First-principles data

| compound | space group | case | functional | remark | result |
|---|---|---|---|---|---|
| Ge(111) with a monolayer of H (one on each outermost Ge atom) | - | etch step (*Ge)2GeF2 → the surface without it + GeF2(g) (GeF2 leaving; once the site has reacted with 1 HF), A_cell = 1.25 nm² | r2SCAN+rVV10 | the saddle covers only part of the step; the saddle may be that of another motion | zero-point energy change from initial to transition state -0.06 eV |
| magnesia | - | point defect Sn_Mg, spin magnetic moments of 1 and 0 μB in charge states +1 and 0, respectively | HSE06 hybrid DFT | one charge is never the lowest (negative U); such energies were too low in their lab check | Eem for electron capture at q = +1 (vertical, if radiative) 0.85 eV; vertical photoionization energy for electron emission from charge state 0 3.57 eV; vertical emission energy for radiative hole capture at charge state 0 2.97 eV; vertical excitation energy from the VBM to the defect level, initial charge state +1 5.68 eV |
| reaction Si2H6* → SiH3SiH2* + H* on Si-terminated PtSi(011) (axes b < a < c) precovered with 4.4 PF3 per nm² | - | slab cell with a surface area of 1.58 nm² | RPBE//rev-vdW-DF2 | the layer rearranges into a lower form than its reference; the layer has a lower arrangement that the search missed; the barrier may be too high, as the path starts above the reactants' lowest state; counts from the reactant's rearranged layer; the top may be too high, as its layer is in a higher form than the reactant's; the search may have missed a lower arrangement of the layer; the reactant is unbound in this method, so this means little | forward activation barrier from the adsorbed reactant 2.19 eV |
| bare AlN(10-10) slab | - | etch step *AlBr + HBr(g) → *AlBr-Br + H (on 1 N), where Br is shared with Al (HBr splitting its H-Br bond; once the site has reacted with 1 HBr), A_cell = 0.93 nm² | r2SCAN+rVV10 | not checked against measurements | adsorption energy E_ads before reaction (negative = exothermic) -0.93 eV |
| trimolybdenum silicide | #223 | isolated 1.41 nm thick (100) slab, 11 atomic layers thick, Mo/Si-terminated on both sides, at 300 K, current parallel to the better-conducting in-plane <100> axis | RPBE on rescaled r2SCAN geometries | not checked against measurements | width-normalized ballistic conductance 13.0 G₀/nm; ballistic Landauer conductance per cross-sectional area G/A 0.711 ×10¹⁵ S/m²; Sharvin conductance per unit area relative to the bulk value 0.884; bulk-normalized conductivity (CRTA, same τ as bulk) 0.544 |
| Sn diffusion along the Σ7 (21-30)[0001] symmetric tilt grain boundary in hcp Ru | - | - | RPBE | the same calculation in r2SCAN missed its lab check | substitutional tin energy relative to the most stable tin state there 0.00 eV; energy difference between the substitutional Sn–vacancy pair on Ru sites and the most stable state of Sn there 0.84 eV; energy of interstitial or interstitialcy Sn above the most favourable Sn configuration there 1.87 eV |
| niobium(IV) carbide | #225 | O at a vacancy trap on the Nb sublattice | RPBE on rescaled r2SCAN geometries | not checked against measurements | log₁₀ cv for 50% O trapping at 100 °C (cv in vacancies per host atom) -51.1; log₁₀ cv for 50% O trapping at 400 °C (cv in vacancies per host atom) -28.4; log₁₀ cv for 50% O trapping at 800 °C (cv in vacancies per host atom) -17.9 |
| AlAs (F-43m) with O on 3.12% of the As sites (6.8×10²⁰ cm⁻³) | - | periodic array of neutral dopants, at the undoped r2SCAN lattice, site symmetry 3m, no spin-orbit coupling | r2SCAN meta-GGA | not checked against measurements; other states lie between the host-like edges | calculated energy gap between the highest occupied and lowest unoccupied bands of the doped cell on the k-point mesh 0.346 eV |